Computed values

## amorphous Ga2O3 (a-Ga2O3), O atom (of those within 4 Å) whose 1s level changes most at an O vacancy holding one H (charge +1)
r2SCAN ΔSCF results
remark: not checked against measurements; a learned potential made the glass; some sites include a lasting rearrangement of the glass
site-to-site variation (1σ) in the O 1s core-level shift across 24 sites: 0.43 eV